{"compound": "h-BaTiO3", "method": "PBE", "calculated Eg (direct) [eV]": 1.833, "expt.": "BaTiO3 (tetragonal, P4mm): smallest direct gap = 3.05 eV (single crystal, 298 K, from k^2 extrapolation, optical absorption edge)"}
{"compound": "YGaN2", "space_group": "No. 8", "method": "PBEsol", "calculated Eg (direct) [eV]": 1.366}